{"formula": "β-Si3N4 (10-10) with surface densities of 4.5 nm⁻² for NH2 and 4.5 nm⁻² for NH", "case": "surface N atom (bonded to H and Si, and to Si of the adsorbate; accepting an H bond from N, donating an H bond to N; 0.1 Å above the adsorbate-free surface's top heavy atom) beside the adsorbed product of the step N-H* + SiMe3(NMe2) → N-SiMe3* + HNMe2, coverage 0.76 per nm²", "xc": "r2SCAN on r2SCAN+rVV10 geometries", "remark": "the product may have lower forms", "atoms-in-molecules (AIM) charge on N in the ground state [e]": -2.01, "QTAIM charge of N in the presence of the core hole, including the hole's charge [e]": -1.61}
{"formula": "low-cristobalite SiO2 (101) facet terminated by single silanols at 4.9/nm²", "case": "N atom (in Cl2H2MoNO; bonded to 2 H and Mo; donating an H bond to O) of the adsorbed product of the step O-MoOCl3* + NH3 → O-MoOCl2(NH2)* + HCl (earlier: MoOCl4 binds at O-H and loses Cl as HCl), coverage 0.61 per nm²", "xc": "r2SCAN on r2SCAN+rVV10 geometries", "remark": "the product may have lower forms; less sure, as electrons probably drifted into a level that the hole pulls down", "QTAIM charge of N in the presence of the core hole, including the hole's charge [e]": -1.23, "core-hole-induced increase in the adsorbate's Bader electron count (overestimates CT)": 0.22}
{"formula": "AlN(10-10), with one NH2 on each top Al and one H on each top N", "case": "N atom (in C2H7AlN; bonded to 2 H and Al; accepting 2 H bonds from N, donating an H bond to N) of the adsorbed product of the step N-AlEt2* + NH3 → N-AlEt(NH2)* + C2H6 (earlier: AlEt3 monomer binds at N-H and loses Et as C2H6), coverage 1.08 per nm²", "xc": "r2SCAN on r2SCAN+rVV10 geometries", "remark": "the product may have lower forms", "atoms-in-molecules (AIM) charge on N in the ground state [e]": -1.61, "QTAIM charge of N in the presence of the core hole, including the hole's charge [e]": -1.40, "core-hole-induced increase in the adsorbate's Bader electron count (overestimates CT)": 0.19}
{"formula": "bare Ru(0001) surface", "case": "N atom (bonded to 2 C and Mo) of intact adsorbed Mo(NMe2)4, coverage 0.99 per nm²", "xc": "r2SCAN on r2SCAN+rVV10 geometries", "atoms-in-molecules (AIM) charge on N in the ground state [e]": -1.18}
{"formula": "wurtzite GaN", "sg": "P63mc", "case": "B(Ga)–F(i) pair, charge -1", "xc": "r2SCAN meta-GGA", "q_Bader(N) for one atom 1.7 Å from the defect center [e]": -1.55, "Ga Bader charge (mean of 3 atoms, 2.3 Å from defect centre) [e]": 1.62, "N Bader charge (mean of 3 atoms, 2.7 Å from defect centre) [e]": -1.74, "q_Bader(Ga) for one atom 3.7 Å from the defect center [e]": 1.67, "N Bader charge (mean of 3 atoms, 3.9 Å from defect centre) [e]": -1.63, "Ga Bader charge (mean of 3 atoms, 4.5 Å from defect centre) [e]": 1.61}